Calculated properties

When Ca on Ga's site next to Hf on Ga's site in β-Ga2O3 [C2/m] (charge 0, on the Ga site with 6 O at 1.94 to 2.07 Å) is calculated with r2SCAN meta-GGA (remark: such values missed their lab check, which had only other elements), the initial-state Ga 2p core-level binding energy shift relative to the pristine crystal for an atom 4.1 Å from the defect center is -0.14 eV, the initial-state Ga 2p core-level binding energy shift relative to the pristine crystal for an atom 4.2 Å from the defect center is 0.12 eV, the initial-state Ga 2p core-level binding energy shift relative to the pristine crystal for an atom 4.6 Å from the defect center is -0.24 eV and the initial-state Ga 2p core-level binding energy shift relative to the pristine crystal for an atom 4.7 Å from the defect center is 0.16 eV.